Computed values

According to PET-MAD-S 1.6 (machine-learned potential), Pb$_3$BaS$_4$ in Cmmm (+1.6% uniaxial deformation along [010]) has a total energy per atom referenced to zero strain of 2.426 meV per atom and a tension-positive uniaxial stress of 1.688 GPa. According to PBEsol, AlIn$_3$NSb$_3$ in Amm2 (+4.5% [010]/[001] shear strain) (remark: without LO-TO splitting) has a highest phonon wavenumber at q = 0 (without LO–TO splitting) of 442 cm⁻¹. According to PBEsol, Sn$_3$Si$_6$C in Imm2 (biaxially strained by +1% in the (001) plane) has an a-axis length of 3.928 Å, a length of lattice vector b of 3.953 Å, a lattice constant c of 28.04 Å, a crystal density of 4.093 g/cm^3, an average nearest-neighbor distance of 2.344 Å and a shortest center-to-vertex distance in the C coordination polyhedron of 2.126 Å. According to optPBE-vdW, GaSc$_2$ in I4/mmm has a calculated band gap E$_g$ of 0.00 eV. At the PBEsol level, BaCa2SeO6 in R-3 (+2% biaxial strain in the (0001) plane) shows a total energy per atom referenced to zero strain of 7.463 meV per atom and a mean biaxial stress (tension positive) of 4.371 GPa. At the PBEsol level, Ti$_4$SiC$_2$Sb in P$\bar{6}$m2 (remark: without LO-TO splitting) shows a highest phonon wavenumber at q = 0 (without LO–TO splitting) of 627 cm⁻¹. According to PBEsol, K$_2$RbNaOI$_2$ in I4mm has a formation enthalpy of -1.38 eV atom⁻¹. According to LDA, Al$_2$PSb in R3m (biaxially strained by +1.2% in the (0001) plane) has a total energy per atom referenced to zero strain of 2.924 meV per atom and a mean biaxial stress (tension positive) of 1.686 GPa. According to PBEsol, Nb3CN2 in Ima2 has a θ$_D$ from the mean sound velocity of 673.8 K. According to PBEsol, SnRaLiNaSe$_4$ in I$\bar{4}$ (+2.4% uniaxial deformation along [001]) has a total (electronic + ionic) dielectric constant of 10.7. At the PBEsol level, Mg$_2$SSe in R$\bar{3}$m (biaxially strained by -1% in the (0001) plane) (remark: without LO-TO splitting) shows a highest phonon wavenumber at q = 0 (without LO–TO splitting) of 351 cm⁻¹. According to vdW-DF3-opt1, InHf$_2$Mg in C2/m has an electronic DOS in a window of about ±0.4 eV centered on the Fermi energy of 0.844 states/eV per atom. According to r2SCAN, MoW$_3$ in Cmmm (remark: without LO-TO splitting) has a highest phonon wavenumber at q = 0 (without LO–TO splitting) of 245 cm⁻¹. At the PBEsol level, Cu5In in P-62m shows a bulk resistivity at room temperature of 4.3 μΩ cm. According to PBEsol, ScPSe$_3$ in P2$_1$/m has a formation enthalpy of -0.82 eV atom⁻¹. At the r2SCAN level, Ru$_2$Ni$_2$Sr$_2$Si$_3$Ge in C2 (ε$_{biax}$ = +1.5% in the (001) plane, all other strains zero) shows an average nearest-neighbor distance of 2.523 Å, a shortest center-to-vertex distance in the Ru coordination polyhedron of 2.333 Å and a longest Ru–X distance (X = first-shell neighbor) of 2.426 Å. According to r2SCAN, YCaC$_4$ in Cmmm (+1% uniaxial deformation along [001]) has a volume per atom of 14.7 Å³/atom. According to HISS, TiLa$_2$MgO$_6$ in C2/m (+2.4% uniaxial deformation along [001], cell otherwise fixed) has a calculated minimum direct band gap of 5.654 eV. According to r2SCAN, barium hexafluorotitanate (BaTiF$_6$) in R$\bar{3}$m (-1.2% uniaxial deformation along [11$\bar{2}$0]) has a total (electronic + ionic) dielectric constant of 10.4. At the r2SCAN level, BiGaMg$_2$O$_6$ in R3 (ε$_{biax}$ = -4.5% in the (10$\bar{1}$0) plane, all other strains zero) shows an average nearest-neighbor distance of 1.935 Å, a shortest center-to-vertex distance in the Mg coordination polyhedron of 1.937 Å and a longest Mg–X distance (X = first-shell neighbor) of 2.110 Å. At the HSE06 level, Hg3NI3 in Pm shows a calculated minimum direct band gap of 0.726 eV. At the PBEsol level, HfSi2C3 in P3m1 (remark: doubtful) shows a m$_e$* of 0.74 m0. At the GFN1-xTB (tight binding) level, Al$_2$GaInP$_4$ in Pmm2 shows a volume per atom of 22.7 Å³/atom. According to r²SCAN+rVV10, thallium(I) oxide (Tl$_2$O) in P$\bar{3}$m1 (in the unit cell of Cs$_2$O) has an average nearest-neighbor distance of 2.711 Å and a mean bond length between the Tl site and its 3 nearest neighbours of 2.711 Å.